{"formula": "Rb₂W₃O₁₂Te", "sg": "P31c, No. 159", "case": "at a temperature of 600 K", "xc": "r2SCAN meta-GGA", "a-axis κph within one 100 nm crystallite [W m-1 K-1]": 1.1, "lattice thermal conductivity along the b axis within a single 100 nm grain [W m-1 K-1]": 1.1, "lattice thermal conductivity κL of an individual 100 nm crystallite along the c axis [W m-1 K-1]": 0.48}
{"formula": "CrScAsO₆", "sg": "P4₂nm, No. 102", "xc": "r²SCAN+U and HSE06", "remark": "has imaginary modes", "electronic contribution to the dielectric constant": 5.62, "refractive index": 2.37, "optical anisotropy Δn": 0.013, "reflectance in the transparent region below the gap": 0.165, "αe [Å³ per formula unit]": 13.2, "maximum polar-mode LO frequency ωLO [1/cm]": 831}
{"formula": "PbCuPr", "sg": "P6₃/mmc, No. 194", "xc": "HSE06 hybrid DFT", "intrinsic electrical conductivity in the a direction divided by the relaxation time at 300 K [×10¹⁸ per Ω m s]": 190, "intrinsic electrical conductivity in the a direction divided by the relaxation time at 600 K [×10¹⁸ per Ω m s]": 190, "intrinsic electrical conductivity in the a direction divided by the relaxation time at 900 K [×10¹⁸ per Ω m s]": 190, "c-axis electrical conductivity per relaxation time σ/τ of the undoped material at 300 K [×10¹⁸ per Ω m s]": 80, "c-axis electrical conductivity per relaxation time σ/τ of the undoped material at 600 K [×10¹⁸ per Ω m s]": 82, "c-axis electrical conductivity per relaxation time σ/τ of the undoped material at 900 K [×10¹⁸ per Ω m s]": 86}
{"formula": "In₂HgS₄", "sg": "Fd3̄m, No. 227", "xc": "r2SCAN meta-GGA", "wavenumber of the most intense infrared band [1/cm]": 209, "highest infrared intensity among the vibrational modes [km/mol]": 2529, "combined IR intensity of all vibrational modes [km/mol]": 3252, "maximum polar-mode LO frequency ωLO [1/cm]": 316}